{"compound": "rubidium tetrafluoroborate", "space_group": "I41/amd, #141", "method": "r2SCAN+rVV10", "remark": "without LO-TO splitting", "ω_max(Γ) [1/cm]": 1101}
{"compound": "Pb3I2Cl4", "space_group": "R-3m", "method": "r2SCAN+rVV10", "remark": "without LO-TO splitting", "ω_max(Γ) [1/cm]": 183}
{"compound": "Na2CuTaS4", "space_group": "I-42m, #121", "method": "r²SCAN", "remark": "without LO-TO splitting", "ω_max(Γ) [1/cm]": 428}
{"compound": "NaLi2TaS4", "space_group": "I-42m, #121", "method": "r²SCAN", "remark": "without LO-TO splitting", "ω_max(Γ) [1/cm]": 438}